DFT results

The ligand transfer Cl* + CH3COOH → CH3COO* + HCl, which hands CH3COO to a top Hf atom (originally bonded to 4 O and 3 Cl) on chlorinated m-HfO2(-111), Cl areal density 9.2 × 10¹⁴ cm⁻² (1.31 nm² supercell) was studied in HSE06-D3(BJ)//r²SCAN+rVV10 (remark: not checked against measurements; a far lower form of the product probably exists; includes the strain of a crowded layer; the product has a lower form), where its reaction energy (from the separated reactants to the separated products) equals 0.18 eV and its desorption energy of the gaseous product equals 0.36 eV.

Within LAK on r²SCAN geometries, As-site-doped GaAs (F-43m) with 3.4×10²⁰ Se atoms per cm³ (1.56% of that sublattice) (without spin-orbit coupling, periodic arrangement of neutral dopant atoms, undoped bulk r2SCAN cell dimensions) (remark: the same calculation in HSE06 missed its lab check) is found to have a rise of the absorption edge (undoped host with as many electrons in rigid bands) of 0.524 eV, an optical effective mass (undoped host with as many electrons in rigid bands) of 0.191 m_e and a unscreened plasma energy (undoped host with as many electrons in rigid bands) of 1.58 eV.

Within r²SCAN + T-matrix and Boltzmann transport, a Sb_C center in cubic diamond (C) (1E20 defects/cc, defect charge +1, free-carrier scattering off) (remark: this method missed its lab check on dopants that give free carriers) is found to have a lattice thermal conductivity at 300 K (free paths limited by boundaries to 20 nm) of 61.6 W/(m K), a lattice thermal conductivity at 300 K (free paths limited by boundaries to 100 nm) of 162 W/(m K) and a lattice thermal conductivity at 300 K (free paths limited by boundaries to 1000 nm) of 287 W/(m K).

breakdown of Mo(CH2CHCH2)(CO)2 already adsorbed on molybdenum (321) into Mo(CO)2* and CH2CHCH2* was studied in r²SCAN+rVV10//rev-vdW-DF2 (remark: this method puts whole depositions too far uphill), where its reaction energy (each species adsorbed separately) equals -0.16 eV.

Within r²SCAN+rVV10//rev-vdW-DF2, the reaction RhH(CO)3* → Rh(CO)3* + H* on Rh(111) (remark: this method puts whole depositions too far uphill; the slab's lower magnetic state isn't used) is found to have a reaction energy (each species adsorbed separately) of -0.46 eV.

A Zn_i center in α-quartz SiO2 (P3_221) was studied in r2SCAN, where its distance from the Zn atom to its nearest neighbour, O (charge +2) equals 1.97 Å, its distance from the Zn atom to its nearest neighbour, O (charge +1) equals 2.18 Å, its distance from the Zn atom to its nearest neighbour, O (charge 0) equals 2.15 Å and its distance from the Zn atom to its nearest neighbour, Si (charge -2) equals 2.31 Å.

Within r²SCAN + T-matrix and Boltzmann transport, a Ni_C center in 3C-SiC (F-43m) (neutral charge state, defect density 1×10²⁰ cm⁻³) (remark: this method missed its lab check; may not be converged in the phonon mesh) is found to have a lattice thermal conductivity at 200 K of 180 W/(m K), a lattice thermal conductivity at 400 K of 120 W/(m K) and a lattice thermal conductivity at 600 K of 92.1 W/(m K).

gas-phase C2H3Cl fragmenting into CH2CCl and atomic hydrogen (parent molecule: chloroethylene) was studied in r²SCAN-D4//ωB97X-D3(BJ) (remark: not checked against measurements), where its bond dissociation energy at 0 K equals 4.36 eV.

Within PBE0-D3(BJ)/SMD//B3LYP-D4, In–N bond cleavage in In(OH)2(H2O)-NH2 (a cluster model of InN) by HBr in aqueous solution (extra explicit H2O: 3, etchant: 1 mol/L, preassociated, pathway: metal binds incoming ligand first) (remark: this method missed its lab check; the metal has fewer neighbors than in many solids, so may react far more easily than its film; the metal may hold too few waters; ωB97M-V's barriers on metals are below measured ones) is found to have a Gibbs energy barrier at 25 °C (largest rise from the reactants or any minimum reached first) of 45.0 kJ/mol and a log10 of the Eyring rate per bond in s⁻¹ (25 °C, 1 mol/L of preassociated etchant) of 4.9.

Within HSE06 ΔSCF on r²SCAN geometries, an O atom (neighbours Ga at 1.83 Å (which has 4 O), Zn at 2.06 Å (4 O), In at 2.14 Å (5 O), Zn at 2.16 Å (5 O); 2.58 Å from the defect) at an O vacancy (charge +2; the missing O was bonded to 2 In and 1 Ga; nearest metals In at 2.2 Å, Ga at 2.3 Å, In at 2.6 Å, In at 3.0 Å and Ga at 3.4 Å) in non-crystalline In–Ga–Zn oxide with [In]:[Ga]:[Zn] = 3:2:1 (remark: not checked against measurements; a learned potential made the glass; without the cell's charged background, about 0.2 eV higher per unit of positive charge) is found to have a core-level O 1s binding-energy shift (relative to its element's mean in the defect-free film) of 0.60 eV.

An O atom (neighbours Ga at 1.83 Å (which has 4 O), Zn at 1.93 Å (3 O), In at 2.16 Å (6 O); 3.09 Å from the defect) at an O vacancy holding one H (charge -1; as H on metal; the missing O was bonded to 2 In, 1 Ga and 1 Zn; nearest metals Zn at 1.9 Å, In at 2.0 Å, In at 2.5 Å, Ga at 2.6 Å and Zn at 3.2 Å) in amorphous In-Ga-Zn oxide (In:Ga:Zn = 2:1:2) was studied in HSE06 ΔSCF on r²SCAN geometries (remark: not checked against measurements; a learned potential made the glass; metals trap two of the electrons, and in HSE06 such forms are almost never as stable as charge +1; without the cell's charged background, about 0.2 eV higher per unit of positive charge), where its core-level O 1s binding-energy shift (relative to its element's mean in the defect-free film) equals 0.04 eV.

Within optB88-vdW//r²SCAN+rVV10, the reaction [C2H5O]* + RuCp2 → C5H5* + [C2H5O]Ru(C5H5) (RuCp2 = bis(cyclopentadienyl)ruthenium) at a full inhibitor layer of ethanol (bound by EtOH → C2H5O* + ½ H2; 5.7 per nm²), less one molecule per cell, on bare (0001) face of ruthenium (surface cell area 1.57 nm²) (remark: not checked against measurements; a lower path may exist; an inhibitor lifts off the surface, over an unknown barrier; from a constrained structure, not a true saddle) is found to have a transition-state energy (relative to the separated reactants) of 1.32 eV and an activation barrier (from the adsorbed state) of 2.08 eV.